{"formula": "Sr0.2Ti0.2O0.6 glass", "case": "point defect H_O, mean over sites, Fermi level at the valence band's top, against H2 molecules and O2 molecules", "xc": "HSE", "remark": "this method failed its lab check; a learned potential made the glass", "E_form for charge state +1 [eV]": 0.72, "E_form for charge state 0 [eV]": 4.64}
{"formula": "SiO2-Al2O3-B2O3-MgO glass (20.3 mol% Al2O3, 14.4 mol% MgO and 10.5 mol% B2O3, balance SiO2)", "xc": "r2SCAN+rVV10", "remark": "a learned potential made the glass", "high-frequency dielectric constant": 2.39, "zero-frequency dielectric constant": 6.32}
{"formula": "Ta2O5-doped SiO2 glass (22 mol% Ta2O5)", "xc": "a learned potential", "density ρ [g cm⁻³]": 3.914, "number of atoms per unit volume [atoms/nm³]": 63.521, "mean cation coordination number": 4.434}
{"formula": "B2O3/Li2O-doped SiO2 glass (16 mol% B2O3 and 7.4 mol% Li2O)", "xc": "r2SCAN+rVV10", "remark": "a learned potential made the glass", "phonon heat capacity C_v(100 K) in the harmonic approximation [J/(g K)]": 0.292, "phonon heat capacity C_v(150 K) in the harmonic approximation [J/(g K)]": 0.453, "phonon heat capacity C_v(200 K) in the harmonic approximation [J/(g K)]": 0.590, "phonon heat capacity C_v(250 K) in the harmonic approximation [J/(g K)]": 0.707, "phonon heat capacity C_v(300 K) in the harmonic approximation [J/(g K)]": 0.806, "phonon heat capacity C_v(400 K) in the harmonic approximation [J/(g K)]": 0.961}